First-principles data

Calculations on the etch step (*Si)(*SiH)2SiCl + HCl(g) → (*SiH)2SiCl2 + *SiH (HCl breaking the Si-Si back bond) on Si(110) with a monolayer of H (one on each outermost Si atom) (periodic slab with a lateral area of 1.25 nm²) with transition-state theory on rev-vdW-DF2//r²SCAN+rVV10 (remark: r2SCAN+rVV10 missed its lab check on barriers) yield a log10 of the rate of passage through the TS in s⁻¹ per free site from the gas-phase reactant at 1 Torr and 25 °C of -29.0, a log10 of the rate of passage through the TS in s⁻¹ per free site from the gas-phase reactant at 1 Torr and 250 °C of -15.0, a log10 of the rate of passage through the TS in s⁻¹ per free site from the gas-phase reactant at 1 Torr and 600 °C of -7.4, a log₁₀[k(25 °C)/s⁻¹] for reaction from the adsorbed complex of -22.7 and a log₁₀[k(250 °C)/s⁻¹] for reaction from the adsorbed complex of -7.7.
Calculations on the etch step (*CH2)2(*O)SiF + H(g) → (*CH2)(*O)SiHF + *CH2• (H• breaking the Si-C back bond, from the Si side; CH2 in place of two of the site's O neighbours) on α-cristobalite SiO2(101) with 4.9 single silanols per nm² (1.63 nm² cell) with transition-state theory on RPBE//r²SCAN+rVV10 (remark: r2SCAN+rVV10 missed its lab check on barriers; semilocal DFT tends to lower or remove radicals' barriers) yield a lg(r/s⁻¹) per free surface site at 25 °C, starting from the gas at a pressure of 1 Torr of -9.2, a lg(r/s⁻¹) per free surface site at 250 °C, starting from the gas at a pressure of 1 Torr of -3.3 and a lg(r/s⁻¹) per free surface site at 600 °C, starting from the gas at a pressure of 1 Torr of -0.2.
Calculations on the reaction AsH3(g) → AsH2* + H* (dissociative adsorption) at the two atoms of one dimer (bare Ge and bare Ge) on clean Ge(3 ML)/Si(001)-(2×1) (2.36 nm² slab cell) with transition-state theory on r²SCAN+rVV10 (remark: this method missed its lab check on barriers) yield a log rate (base 10, s⁻¹ per free site) with the gas at 1 Torr as the initial state, at 400 °C of 2.5, a log rate (base 10, s⁻¹ per free site) with the gas at 1 Torr as the initial state, at 600 °C of 2.5, a log rate (base 10, s⁻¹ per free site) with the gas at 1 Torr as the initial state, at 800 °C of 2.6, a log rate (base 10, s⁻¹ per free site) with the gas at 1 Torr as the initial state, at 1000 °C of 2.7, a lg(k/s⁻¹), adsorbed state → TS, at 400 °C of 7.1 and a lg(k/s⁻¹), adsorbed state → TS, at 600 °C of 8.3.